Simulation summary

Compound, Case, Theory, Remark, Result
"a 4-atom Mn cluster on a free monolayer of MoS2, with one top S in 16 missing", "lowest form found, unreacted with the surface", DFT (PBEsol), the same calculation in r2SCAN+rVV10 missed its lab check; each separated part has a vacancy of its own, Eb = [n E_adatom/slab − E_cluster/slab − (n − 1) E_slab]/n -0.73 eV; fragmentation energy into adsorbed clusters of 2 and 2 atoms 0.73 eV
4-atom zinc cluster supported on hydroxylated α-Al2O3(0001) bearing 15.3 bridging OH per square nanometre, "lowest-energy geometry found, no chemical reaction with the support", DFT (PBEsol), the same calculation in r2SCAN+rVV10 missed its lab check, Eb = [n E_adatom/slab − E_cluster/slab − (n − 1) E_slab]/n 0.39 eV; E_detach (one atom to an isolated adatom) 0.96 eV; E_form per atom (vs. bulk metal) 1.05 eV; Eb = (E_slab + n E_atom − E_cluster/slab)/n 0.53 eV; fragmentation energy into adsorbed clusters of 2 and 2 atoms 1.39 eV
a 2-atom Au cluster on bare InP(110), "lowest form found, unreacted with the surface", DFT (PBEsol), the same calculation in r2SCAN+rVV10 missed its lab check; the program warned about an electronic state, Eb = [n E_adatom/slab − E_cluster/slab − (n − 1) E_slab]/n 0.58 eV; E_detach (one atom to an isolated adatom) 1.16 eV
Pd_4 on clean β-Si3N4(0001), "lowest-energy geometry found, no chemical reaction with the support", HSE06+D3(BJ)//r2SCAN+rVV10, "the same calculation in r2SCAN+rVV10 missed its lab check; a much lower form may have been missed; the surface is metastable, as it has a lower form", Eb = [n E_adatom/slab − E_cluster/slab − (n − 1) E_slab]/n 0.07 eV; Eb = (E_slab + n E_atom − E_cluster/slab)/n 3.83 eV; fragmentation energy into adsorbed clusters of 2 and 2 atoms 0.04 eV